Computed values

C on Si's site next to a vacancy of Si in zinc-blende SiGe (F-43m) (an ordered alloy, charge -1, spin 1/2, about Cs symmetry, nucleus: Ge with 3 Si at 2.42 to 2.45 Å, 3.38 Å from the atom with the most spin) was studied in PBEsol on HSE06 geometries (remark: the ground state is unsure; may be spin-contaminated), where its site spin magnetisation (Voronoi-cell integration) equals 0.017 electrons.
Ga on Si's site next to a vacancy of Si in diamond cubic Si (Fd-3m) (charge -1, spin 1, about C3v symmetry, nucleus: Si with 4 Si at 2.36 to 2.37 Å, 3.97 Å from the atom with the most spin, mean of 6 alike) was studied in HSE, where its site spin magnetisation (Voronoi-cell integration) equals 0.031 electrons, its s-projected spin magnetization within the atom's PAW sphere equals 0.003 electrons, its net p-electron spin within the atom's projector augmented-wave sphere equals 0.012 electrons and its atomic d spin population ρ$_d$ (PAW sphere) equals 0.001 electrons.
Within r2SCAN on HSE06 geometries, the $\mathrm{v_{C}}$-$\mathrm{As_{Si}}$ complex in 4H-SiC (4H polytype, charge +2, spin 1/2, on the hexagonal site of C and the hexagonal site of Si, about C3v symmetry, nucleus: Si with 3 C at 1.84 to 1.85 Å, 3.18 Å from the atom with the most spin, mean of 3 alike) is found to have a site spin magnetisation (Voronoi-cell integration) of 0.117 electrons.
Within HSE, $\mathrm{La_{Hf}}$ in monoclinic HfO$_2$ (charge 0, spin 1/2, about C1 symmetry, nucleus: Hf with 7 O at 2.00 to 2.30 Å, 2.1 Å from the atom with the most spin) is found to have a site spin magnetisation (Voronoi-cell integration) of -0.013 electrons, a s-projected spin magnetization within the atom's PAW sphere of -0.001 electrons and an atomic d spin population ρ$_d$ (PAW sphere) of -0.013 electrons.
Fe on Hf's site in HfZrO4 (Pc) (polar orthorhombic phase, Hf and Zr in alternate (001) planes, charge 0, spin 3, about C1 symmetry, nucleus: Zr with 7 O at 2.02 to 2.29 Å, 3.69 Å from the atom with the most spin) was studied in HSE (remark: a lower, rearranged state exists), where its site spin magnetisation (Voronoi-cell integration) equals 0.007 electrons, its s-projected spin magnetization within the atom's PAW sphere equals 0.002 electrons, its net p-electron spin within the atom's projector augmented-wave sphere equals 0.001 electrons and its atomic d spin population ρ$_d$ (PAW sphere) equals 0.004 electrons.
Within r2SCAN on HSE06 geometries, $\mathrm{Cr_{Si}}$ in β-Si$_3$N$_4$ (charge -2, spin 2, about Cs symmetry, nucleus: Si with 4 N at 1.66 to 1.75 Å, 3.11 Å from the atom with the most spin, mean of 2 alike) is found to have a site spin magnetisation (Voronoi-cell integration) of 0.018 electrons.
Within r2SCAN on HSE06 geometries, Mg on Si's site next to a vacancy of O in α-quartz SiO2 (P3221) (charge +1, spin 1/2, about C1 symmetry, nucleus: Si with 4 O at 1.59 to 1.67 Å, 1.67 Å from the atom with the most spin) (remark: HSE06, which gave the structure, may spread the hole too far) is found to have a site spin magnetisation (Voronoi-cell integration) of -0.011 electrons.
Within HSE, the $\mathrm{C_{N}}$-$\mathrm{C_{N}}$ complex in sinoite (Si$_2$N$_2$O) (charge +1, spin 1/2, about C1 symmetry, nucleus: Si with 1 O at 1.62 Å, 2 N at 1.71 to 1.72 Å and 1 C at 1.83 Å, 1.83 Å from the atom with the most spin) (remark: this charge is never the stable one) is found to have a site spin magnetisation (Voronoi-cell integration) of 0.010 electrons, a s-projected spin magnetization within the atom's PAW sphere of -0.003 electrons, a net p-electron spin within the atom's projector augmented-wave sphere of -0.005 electrons and an atomic d spin population ρ$_d$ (PAW sphere) of 0.006 electrons.